DFT results

[GGA-PBE] TaW2C3 (space group P-6m2), neutral Ta-on-W antisite, 24-atom cell: electronic DOS in a window of about ±0.4 eV centered on the Fermi energy = 0.434 states/eV per atom
[SCAN] Si2CGe (space group No. 156), Ga_{Si} (next to 4 C), 25% Ga doping: electronic DOS in a window of about ±0.4 eV centered on the Fermi energy = 0.135 states/eV per atom
[r²SCAN] CeCo2Si2 (space group I4/mmm), Y substituting for Ce, 1 in 5: electronic DOS in a window of about ±0.4 eV centered on the Fermi energy = 0.939 states/eV per atom
[PBE+D3] Si3GeSn2 (space group No. 156), Va_{Si}[0] (next to 3 Ge and 1 Si), 24 atoms/cell: electronic DOS in a window of about ±0.4 eV centered on the Fermi energy = 0.207 states/eV per atom
[PBE+D3(BJ)] NbMoS4 (space group No. 8), Ta_{Nb}, 25% Ta doping (remark: doubtful): electronic DOS in a window of about ±0.4 eV centered on the Fermi energy = 0.432 states/eV per atom
[AM05] TiVO4 (space group No. 65), Va_{O}[0] (next to 1 Ti and 2 V), 24 atoms/cell: electronic DOS in a window of about ±0.4 eV centered on the Fermi energy = 0.443 states/eV per atom, degree of spin polarisation around E_F = 72.66 %, net spin magnetic moment per cell = 5.969 μ_B, largest local magnetic moment (spin contribution) = 1.301 μ_B
[LDA] HfTiSi2 (space group No. 26), Va_{Ti}[0] (site 1 of 2), 32 atoms/cell: electronic DOS in a window of about ±0.4 eV centered on the Fermi energy = 0.421 states/eV per atom
[r²SCAN] Zr3TiPt4Si4 (space group No. 6), Si_{Pt}[0] (site 1 of 4), 24 atoms/cell: electronic DOS in a window of about ±0.4 eV centered on the Fermi energy = 0.401 states/eV per atom
[GGA-PBE] AgCuAl2 (space group P4mm) (remark: doubtful): electronic DOS in a window of about ±0.4 eV centered on the Fermi energy = 0.394 states/eV per atom
[r²SCAN] LaCo4Ni (space group Cmmm): electronic DOS in a window of about ±0.4 eV centered on the Fermi energy = 0.886 states/eV per atom, degree of spin polarisation around E_F = -67.73 %, largest local magnetic moment (spin contribution) = 1.706 μ_B
[GGA-PBEsol] Hf3Nb2C5 (space group No. 12), Hf_{Nb}[0], 30 atoms/cell (remark: doubtful: it relaxed to a cell whose proportions differ from the given one's by over 8%): electronic DOS in a window of about ±0.4 eV centered on the Fermi energy = 0.258 states/eV per atom
[GGA-PBE] TiNbSiGe (space group Cm): electronic DOS in a window of about ±0.4 eV centered on the Fermi energy = 0.499 states/eV per atom